Formula; Case; Functional; Remark; Result
Si(100)(2×1)-H, one H atop each dimer atom; etch step (*Si)2(*SiH)Si(OH) + H2O(g) + H2O(g) → (*Si)2Si(OH)2 + *SiH2 + H2O(g) (H2O breaking the Si-Si dimer bond, with a second H2O as the proton's relay), 1.18 nm² cell; rev-vdW-DF2//r2SCAN+rVV10; r2SCAN+rVV10 missed its lab check on barriers; "barrier height measured from the adsorbed state 1.26 eV; ETS − E_separated reactants 0.43 eV; reverse barrier from the adsorbed products 1.63 eV"
a-Si3N4 with chemisorbed WCl4 (NH2: 4.3 nm⁻², NH: 4.3 nm⁻², formed via N-H* + WCl5 → N-WCl4* + HCl); reaction WCl4* + H2 → WHCl3* + HCl, 1.16 nm² cell; optB88-vdW//r2SCAN+rVV10; "not checked against measurements; its edge-sharing tetrahedra may be unusually reactive; one patch of a glass that a learned potential made; the slab has a lower form"; "barrier height measured from the adsorbed state 1.19 eV; energy of the transition state with respect to the separated reactants 1.13 eV; E(adsorbed products) − E(separated reactants) 0.76 eV; reaction energy to the fully separated products, referenced to the separated reactants 1.28 eV; desorption energy E_des of the gas-phase product 0.52 eV"
amorphous SiO2 with 1.4 × 10¹⁴ free OH groups/cm²; etch step (*O)3SiF + HF(g) → (*O)2SiF2 + *OH (HF breaking the Si-O back bond), at the Si that starts bonded to F at 1.58, O at 1.63, O at 1.63 and O at 1.65 Å, whose 1.65 Å bond breaks, 1.45 nm² cell; RPBE//r2SCAN+rVV10; "r2SCAN+rVV10 missed its lab check on barriers; one patch of a glass that a learned potential made; one site of one small amorphous model; other bonds change too; the surface is metastable, as it has a lower form"; "barrier height ΔE‡ above the adsorbed pre-reaction complex 1.48 eV; energy of the transition state with respect to the infinitely separated reactants 1.17 eV; reverse barrier height 2.71 eV"
Si0.5Ge0.5(100)-(2×1), with one Cl on each dimer atom; etch step (*Si)2(*SiCl)GeCl + Cl2(g) → (*Si)2GeCl2 + *SiCl2 (Cl2 breaking the Ge-Si dimer bond), at a site where one Ge atom starts bonded to Cl at 2.16, Si at 2.40, Si at 2.41, Si at 2.46 Å, 1.22 nm² cell; HSE06-D3(BJ)//r2SCAN+rVV10; "r2SCAN+rVV10 missed its lab check on barriers; a lower path may exist; one random arrangement of the alloy"; "barrier height measured from the adsorbed state 1.59 eV; ETS − E_separated reactants 1.39 eV; activation energy of the reverse reaction 2.91 eV; effective barrier, defined as the largest rise from any state to a later state 1.59 eV"
bare Ge(100), with buckled dimers (p(2×2)); "etch step (*Ge)2(*GeCl)GeCl → the surface without it + GeCl2(g) (GeCl2 leaving, with its neighbour's Cl; once the site has reacted with 1 Cl2), 1.28 nm² cell"; r2SCAN+rVV10; "this method missed its lab check on barriers; a higher saddle may lie on the way; for the first to leave a perfect terrace; it's only for a move to another site; other bonds change too; the saddle covers only part of the step; the saddle may be that of another motion"; "barrier height 2.47 eV; energy barrier of the back reaction from an intermediate 0.64 eV; highest overall barrier between any state and a later state, with the desorption step counted 3.84 eV"